| compound | case | method | remark | result |
|---|---|---|---|---|
| aminated monoclinic HfO2(001) with 3.8 × 10¹⁴ cm⁻² bridging NH2 and 3.8 × 10¹⁴ cm⁻² bridging OH | reaction Ru(tmm)(CO)3 → Ru(tmm)(CO)2* + CO (Ru(tmm)(CO)3 = tricarbonyl(trimethylenemethane)ruthenium), lateral cell area: 1.06 nm² | rev-vdW-DF2//r2SCAN+rVV10 | r2SCAN+rVV10 missed its lab check on barriers; a lower path may exist; a lower, reacted state exists; the slab has a lower form | Ea from the adsorbed state 1.68 eV |
| amorphous SiO2 surface with an OH density of 4.1 nm⁻² | TiI4 adsorbed on a full inhibitor layer of (dimethylamino)trimethylsilane (bound by SiMe3(NMe2) + H* → SiC3H9* + C2H7N; 2.8 per nm²), lateral cell area: 1.45 nm² | optB88-vdW//r2SCAN+rVV10 | not checked against measurements; one patch of a glass that a learned potential made; the slab has a lower form | molecular E_ads, negative for exothermic adsorption -0.64 eV |
| clean (110) facet of W | HfCl4 adsorbed on a full inhibitor layer of butanethiol (bound by BuSH → C4H9S* + ½ H2; 6.1 per nm²), less one molecule per cell,, lateral cell area: 1.48 nm² | transition-state theory on r2SCAN+rVV10 | not checked against measurements; the reference layer relaxed to a lower form; with estimated vibrations | log10 of the first-order rate constant for molecular desorption in s⁻¹ at 150 °C 12.5 |
| clean TiN (100) facet | reaction [C4H9S]* + Ru(acac)2(CO)2 → [C4H9S]Ru(acac)2(CO)* + CO (Ru(acac)2(CO)2 = bis(acetylacetonato)dicarbonylruthenium) at a full inhibitor layer of butanethiol (bound by BuSH → C4H9S* + ½ H2; 5.6 per nm²), less one molecule per cell,, lateral cell area: 1.78 nm² | optB88-vdW//r2SCAN+rVV10 | not checked against measurements; a higher saddle may lie on the way; a structure isn't fully relaxed; from a constrained structure, not a true saddle; the products lie above the transition state; the reference layer relaxed to a lower form | apparent activation energy relative to the separated reactants 2.42 eV |